crystal; space group; case; functional; remark; result
low-cristobalite SiO₂(101) with 4.9 single silanol groups per square nanometre; -; "reaction O-MoCl4* + BH3 → O-MoHCl3* + BH2Cl (ligand swap with a co-reactant; following O-H* + MoCl5 → O-MoCl4* + HCl; the grafted Mo is bonded to one O of the surface), slab model with a 1.63 nm² lateral cell"; transition-state theory on rev-vdW-DF2//r²SCAN+rVV10; "not checked against measurements; the products lie above the transition state"; "log₁₀ of the rate of crossing the barrier from the gas, per free site, in s⁻¹, at p = 1 Torr and T = 200 °C 4.3; log₁₀ of the rate of crossing the barrier from the gas, per free site, in s⁻¹, at p = 1 Torr and T = 300 °C 4.0; log₁₀ of the rate of crossing the barrier from the gas, per free site, in s⁻¹, at p = 1 Torr and T = 400 °C 3.8; common logarithm of the rate constant in s⁻¹ for the adsorbed reactant to cross the barrier at 100 °C 4.6; common logarithm of the rate constant in s⁻¹ for the adsorbed reactant to cross the barrier at 200 °C 6.5; common logarithm of the rate constant in s⁻¹ for the adsorbed reactant to cross the barrier at 300 °C 7.8"
insertion channel of the gas-phase SiF₂ + TiCl₄ reaction leading to Ti(SiClF₂)Cl₃; -; -; ωB97X-D3(BJ); -; "d(Ti-Cl) for the reacting bond of reactant 1 2.16 Å; MBO of the reacting Ti–Cl bond in reactant 1 1.20; Ti partial charge in the first reactant (Hirshfeld scheme) 0.42 e"
reaction Ni(CO)₂(PF₃)(g) + e⁻ → Ni(CO)₂(g) + PF₃⁻(g); -; -; B2GP-PLYP-D3(BJ)//ωB97X-D3(BJ); not checked against measurements; 0 K thermochemical limit for the reaction 1.88 eV
antipolar HfO₂ (orthorhombic, Pbca, No. 61) with cation-site occupancies of 6.25% La and 6.25% Y and a compensating O-site vacancy fraction of 3.12%; -; no applied stress, one SQS realization with cell contents Hf₂₈La₂Y₂O₆₂; r²SCAN+rVV10; not checked against measurements; E − E_Pca2_1 -5.4 meV per formula unit
gas-phase reaction NiCp(NO) → Ni(NO) + Cp; -; -; a collision-limit estimate on ωB97M-V//PBE0-D3(BJ) with Lindemann falloff; "not checked against measurements; spin-contaminated"; upper-limit log10 k (k in s⁻¹) at 300 °C with 100 Pa of N₂ as bath gas -15.4
isolated Ru atom on Cu(100) precovered with 1/4 monolayer of S; -; -; DFT-PBEsol; "not checked against measurements; functionals disagree on its spin; the added element's arrangement is assumed"; Ea for hopping along the fast-diffusion direction 1.565 eV
Si(111) with a full layer of H, one on each top Si atom; -; etch step (*Si)SiF3 → *SiF + SiF2(g) (SiF2 leaving), periodic surface cell, 1.15 nm² in area; RPBE//r²SCAN+rVV10; r2SCAN+rVV10 missed its lab check on barriers; "activation energy barrier 2.11 eV; reverse activation energy from the adsorbed products 0.41 eV; overall barrier including desorption (largest rise from any state to a later one) 2.11 eV"
the reaction SiHF3* → SiF3* + H* on Si-terminated Mo3Si(110); -; -; r²SCAN+rVV10//rev-vdW-DF2; "the same calculation in rev-vdW-DF2 missed its lab check; the top lies below the separated reactants or products"; "forward barrier Ea,fwd, referenced to the adsorbed reactant 0.03 eV; apparent activation energy relative to the gas-phase reactant -0.89 eV"
NH3 adsorbed on Si-terminated ZrSi2(021) (axes c < a < b); -; -; detailed balance with unit sticking on optB88-vdW//rev-vdW-DF2; the same calculation in rev-vdW-DF2 missed its lab check on binding energies; "log10 k_des (s⁻¹) at 200 °C 6.6; log10 k_des (s⁻¹) at 300 °C 8.2; log10 k_des (s⁻¹) at 400 °C 9.3"
the reaction CH2NH* → CH2* + NH* on Hf/N-terminated HfN(100); -; -; harmonic transition-state theory on optB88-vdW//rev-vdW-DF2; "the same calculation in rev-vdW-DF2 missed its lab check on barriers; the program warned about an electronic state"; "log10(kf/s⁻¹) at 200 °C 0.8; log10(kf/s⁻¹) at 300 °C 3.0; log10(kf/s⁻¹) at 400 °C 4.6; log10 of the reverse rate coefficient in s⁻¹ per surface site at 300 °C, for unit coverages of the reacting species 5.4; log10 of the reaction probability per gas-surface collision at 300 °C 0.0"
gas-phase dissociation TiCl3(OMe) → TiCl3 + OCH3; -; -; r²SCAN-D4//ωB97X-D3(BJ); not checked against measurements; BDE(0 K) 4.16 eV
TiN(100) (clean surface); -; "HfCl4 adsorbed on a full inhibitor layer of acetylacetone (enol) (bound by Hacac → C5H7O2* + ½ H2; 3.4 per nm²), surface cell area 1.78 nm², p = 10 Pa"; transition-state theory on optB88-vdW//r²SCAN+rVV10; "not checked against measurements; with estimated vibrations"; log10 of the equilibrium fractional coverage by the intact molecule at 250 °C, ignoring reactions -8.6
SiCl₂ on Ni(111); -; -; detailed balance with unit sticking on optB88-vdW//rev-vdW-DF2; the same calculation in rev-vdW-DF2 missed its lab check on binding energies; "log10 k_des (s⁻¹) at 200 °C -12.4; log10 k_des (s⁻¹) at 300 °C -7.4; log10 k_des (s⁻¹) at 400 °C -3.9"
AlN (aluminum nitride); P6₃mc, No. 186; periodically ordered alloy containing 1 Si_Al per 8 Al lattice sites, wurtzite, charge-neutral Al₇SiN₈ supercell, space group P3m1, uniaxial tension along [0001], other stress components relaxed; DFT-r2SCAN; run without spin, though a magnetic state lies lower at the highest stress; "bond distance r_Al–N (bond with the largest elongation, ε_tensile = 0%) 1.907 Å; bond distance r_Al–N (bond with the largest elongation, ε_tensile = 1%) 1.917 Å; bond distance r_Al–N (bond with the largest elongation, ε_tensile = 2.5%) 1.935 Å; bond distance r_Al–N (bond with the largest elongation, ε_tensile = 5%) 1.970 Å; bond distance r_Al–N (bond with the largest elongation, ε_tensile = 7.5%) 2.016 Å; bond distance r_Al–N (bond with the largest elongation, ε_tensile = 10%) 2.080 Å"
GaN (gallium nitride); -; Fe on the Ga site, ground-state configuration in each charge state; DFT-HSE06; not checked against measurements; "P_min (q = 0), lowest principal value of the elastic dipole tensor Pij (P > 0 for expansion) 0.9 eV; median of the three elastic dipole tensor eigenvalues for the defect with charge 0 (positive when the crystal tends to expand) 1.3 eV; largest eigenvalue of the defect force-dipole tensor at charge 0 (positive when the defect expands the lattice) 1.3 eV"
Ag cluster with 2 atoms on W(110); -; most stable structure located, not reacted with the substrate; r²SCAN+rVV10; this method missed its lab check; "Eb = [n E_adatom/slab − E_cluster/slab − (n − 1) E_slab]/n 0.05 eV; detachment energy of one atom to an isolated adatom 0.09 eV; energy per metal atom referenced to the bulk phase of the metal -0.04 eV; Eb = (E_slab + n E_atom − E_cluster/slab)/n 3.21 eV"